Computed values

[rev-vdW-DF2] orthorhombic AgF2: mean density of states in a window of roughly ±0.4 eV centred on E_F = 0.603 states/eV per atom